Simulation summary

Compound; System; Method; Remark; Result
one Zn atom on a free-standing 1H-MoTe2 monolayer with a top-bottom Te vacancy pair at the closest possible separation; -; r2SCAN+rVV10; "not checked against measurements; the path didn't fully converge; may not be converged; a trap on the path costs more to leave; assumes that the spin changes freely; leaving the opening costs more"; cross-layer diffusion barrier starting at the landing site 0.52 eV
tetragonal STO; Rh(Ti) center, charge 0, spin 1/2, about C1 symmetry, nucleus: O with 1 Rh at 1.93 Å, 1 Ti at 2.02 Å and 3 Sr at 2.65 to 2.75 Å, 1.93 Å from the atom with the most spin; hybrid DFT (HSE06); some of the distortion may be the host's own; "isotropic ¹⁷O HFCC -7.84 MHz; axial component of the ¹⁷O hyperfine tensor, (A∥ − A_iso)/2 -17.6 MHz; ¹⁷O quadrupolar coupling constant C_Q -5.49 MHz; EFG asymmetry parameter η 0.59; integrated spin magnetization in the atom's Voronoi volume 0.104 electrons; N_s↑ − N_s↓ in the atom's PAW sphere 0.002 electrons"
baddeleyite-type hafnia; Cu(i)-Mg(Hf), charge 0, spin 1/2, about C1 symmetry, nucleus: Hf with 7 O at 2.00 to 2.28 Å, 3.77 Å from the atom with the most spin; PBEsol on HSE06 geometries; "hardly checked against measurements for such a metal; the isotropic part lacks core polarization"; "A_iso(¹⁷⁷Hf) 4.21 MHz; axial part (A∥ − A_iso)/2 of the ¹⁷⁷Hf hyperfine tensor 1.03 MHz"
monoclinic ZrO2 (P21/c) missing 1.56% of its O atoms, with the resulting vacancies uncompensated; Zr32O63 cell, energetically most favorable orientation of this phase when held to the polar phase's (111) plane at 0% equibiaxial strain; HSE06 on r2SCAN+rVV10 geometries; "not checked against measurements; the monoclinic phase is strongly distorted"; "HOMO offset relative to the polar Pca2_1 film, with levels aligned at the anions 0.07 eV; anion-aligned conduction band edge, with the polar Pca21 film's conduction band edge as zero 0.10 eV"
reaction Al(N(CH3)2)2I* → Al(N(CH3)2)I* + N(CH3)2* on Al/Cu-terminated θ-CuAl2(101); -; rev-vdW-DF2; -; "stretched Al-N bond length in the TS geometry (bond breaking) 2.97 angstrom; rigid-slab imaginary frequency at the first-order saddle point, given as a positive number 77 cm⁻¹; net Bader charge of the adsorbate at the transition state -0.81 e; ZPE correction to the forward barrier -0.06 eV"
Si2H6* dissociation to SiH3SiH2* + H* on the (10-12) face of Si-terminated NbSi2 carrying 7.8 CH3O per nm²; 1.53 nm² of surface per periodic cell; RPBE//rev-vdW-DF2; "the surface itself rearranges; an adsorbed state may be short-lived; the barrier may be far too high, as the top wasn't joined to the reactant; no saddle, as the path falls straight to the products"; peak energy of the proposed pathway relative to the adsorbed products at infinite separation 0.34 eV
amorphous In-Ga-Zn-O (In:Ga:Zn = 2:1:2); "O atom (bonded to 2 In, 1 Ga and 1 Zn; 3.25 Å from the defect) at interstitial H (charge -1; as a hydroxyl; nearest metals Zn at 2.4 Å, Zn at 2.5 Å, In at 2.7 Å, In at 2.9 Å and In at 3.0 Å)"; DFT (r2SCAN); "not checked against measurements; a learned potential made the glass; it may ionize in a larger cell; metals trap two of the electrons, and in HSE06 such forms are almost never as stable as charge +1; includes a lasting rearrangement of the glass; without the cell's charged background, about 0.2 eV higher per unit of positive charge; with the core hole its sign may differ"; "initial-state O 1s core-level shift (CLS) from the mean O binding energy in the defect-free film -0.61 eV; initial-state O 1s core-level binding energy shift relative to the same atom in the defect-free structure 0.03 eV"
homogeneous gas reaction in which ScBr3 and SiF4 swap ligands to yield ScBr2F and SiBrF3; -; transition-state theory with Eckart tunneling on r2SCAN-D4//ωB97X-D3(BJ); "not checked against measurements; part of the path wasn't followed, so the barrier may be higher"; "log10 rate constant (cm3 molecule-1 s-1, 100 °C, high-P limit) -15.6; log10 rate constant (cm3 molecule-1 s-1, 200 °C, high-P limit) -15.3; log10 rate constant (cm3 molecule-1 s-1, 300 °C, high-P limit) -15.1; log10 rate constant (cm3 molecule-1 s-1, 400 °C, high-P limit) -14.9"